| formula | symmetry | case | functional | density of states N(E) averaged over approximately EF ± 0.2 eV [states/eV per atom] |
|---|---|---|---|---|
| Ba3SrPt3 | R-3 | (0001) surface, 12.0 Å film | GGA-PBEsol | 0.487 |